formula  symmetry  system  theory  remark  result  measured
BiTeI  -  two-dimensional structure  DFT (r2SCAN)  -  lowest optical-branch frequency at the BZ center (negative for an imaginary mode) 59.85 cm^-1  -
Ti2HfCN2  P3m1  -  DFT (PBEsol)  -  lowest optical-branch frequency at the BZ center (negative for an imaginary mode) 146.6 cm^-1  -
CsSnI2Br  P4/mmm  +2.4% biaxial strain in the (001) plane, other dimensions held  MACE-MPA-0+D3(BJ) (machine-learned potential)  -  lowest optical-branch frequency at the BZ center (negative for an imaginary mode) -29.55 cm^-1  -
W2MoSi6  C222  +2.4% biaxial strain in the (100) plane  PET-OMAD-S (machine-learned potential)  -  lowest optical-branch frequency at the BZ center (negative for an imaginary mode) 131.4 cm^-1  -
MgCdZn2O4  Pmm2  -1% biaxial strain in the (100) plane  DFT (LDA)  -  lowest optical-branch frequency at the BZ center (negative for an imaginary mode) 69.15 cm^-1  -
PbSi4C5  I-4m2  -  PET-OMat-S (machine-learned potential)  -  lowest optical-branch frequency at the BZ center (negative for an imaginary mode) 105.6 cm^-1  -
HgMg2SeTe2  P3m1  -1.2% biaxial strain in the (0001) plane  PBE+D3(BJ)  -  lowest optical-branch frequency at the BZ center (negative for an imaginary mode) 10.10 cm^-1  -
BaAu2PAs  I4mm  -  SevenNet-0 (machine-learned potential)  -  lowest optical-branch frequency at the BZ center (negative for an imaginary mode) -27.53 cm^-1  -
GePb2C2Sn  P3m1  -  PET-MAD-S 1.6 (machine-learned potential)  -  lowest optical-branch frequency at the BZ center (negative for an imaginary mode) 32.17 cm^-1  -
Ca4PBiO  I4mm  -0.5% biaxial strain in the (100) plane  PET-MAD-S 1.6 (machine-learned potential)  -  lowest optical-branch frequency at the BZ center (negative for an imaginary mode) 81.75 cm^-1  -
OsRuAs4  P2/m  +0.75% uniaxial strain along [001]  DFT (PBE)  -  lowest optical-branch frequency at the BZ center (negative for an imaginary mode) 129.0 cm^-1  -
HfAg3C  Pm-3m  -  MACE-MPA-0 (machine-learned potential)  -  lowest optical-branch frequency at the BZ center (negative for an imaginary mode) -120.2 cm^-1  -
scheelite-type NaO4I  I41/a  +1.5% biaxial strain in the (001) plane  DFT (PBE)  -  lowest optical-branch frequency at the BZ center (negative for an imaginary mode) 86.73 cm^-1; average high-frequency dielectric constant 3.071; static refractive index n(0) averaged over directions 1.753  unstrained NaO4I (H0_4, tetragonal, I41/a): refractive index = 1.743 (at 589 nm, along c)
chalcopyrite-type ZnSnSb2  -  +1.6% uniaxial strain along [001], other dimensions held  BLYP+D3  doubtful: the differences between the cells may be largely numerical noise or rounding  lowest optical-branch frequency at the BZ center (negative for an imaginary mode) 43.98 cm^-1  -
WSe3  Pm-3m  -  DFT (PBEsol)  -  lowest optical-branch frequency at the BZ center (negative for an imaginary mode) -41.98 cm^-1  -
BaSrRuHfO6  F-43m  -  MACE-MPA-0 (machine-learned potential)  -  lowest optical-branch frequency at the BZ center (negative for an imaginary mode) -37.98 cm^-1  -
InScN2  I-42d  -  PET-MAD-S 1.6 (machine-learned potential)  -  lowest optical-branch frequency at the BZ center (negative for an imaginary mode) 139.2 cm^-1  -
NaInCl4  R-3m  -  DFT (PBEsol)  -  lowest optical-branch frequency at the BZ center (negative for an imaginary mode) -75.06 cm^-1  -
CdHgSTe  P3m1  +0.8% biaxial strain in the (0001) plane  PET-OMat-S+D3(BJ) (machine-learned potential)  -  lowest optical-branch frequency at the BZ center (negative for an imaginary mode) 14.76 cm^-1  -
TaW2  Fmmm  -0.75% biaxial strain in the (001) plane  DFT (r2SCAN)  -  lowest optical-branch frequency at the BZ center (negative for an imaginary mode) 119.4 cm^-1  -
Ge5Si  P-3m1  -1% biaxial strain in the (0001) plane  DFT (PBEsol)  -  lowest optical-branch frequency at the BZ center (negative for an imaginary mode) 39.24 cm^-1  -
CoCu2  Fm-3m  -  DFT (LDA)  -  lowest optical-branch frequency at the BZ center (negative for an imaginary mode) 198.1 cm^-1  -
HgZn  P-6m2  -  DFT (PBE)  -  lowest optical-branch frequency at the BZ center (negative for an imaginary mode) 95.15 cm^-1  -
Cu3Au-type ZrIr3  -  +1% biaxial strain in the (001) plane  DFT (PBE)  doubtful: differences from other cells or methods may come from unequal k-meshes, smearings or other settings  lowest optical-branch frequency at the BZ center (negative for an imaginary mode) 129.6 cm^-1  -